With DFT (PBEsol), we obtain for rock-salt SiC (Fm3̄m) a density of states within about 0.2 eV of the Fermi level of 0.140 states/eV per atom, a shear modulus (Hill average) of 217.6 GPa, a Young's modulus (Hill average) of 509.4 GPa, an elastic constant C11 of 426.5 GPa, an elastic constant C12 of 173.5 GPa and an elastic constant C44 of 312.8 GPa. In experiments on SiC (phase not stated), the shear modulus is 168 GPa (298 K) and the Young's modulus is 400 GPa (fibre).
Calculations on RuNiBi₂ (P3̄m1) (ε_biax = +1.6% in the (0001) plane, all other strains zero) with DFT (PBEsol) yield a density of states within about 0.2 eV of the Fermi level of 0.785 states/eV per atom.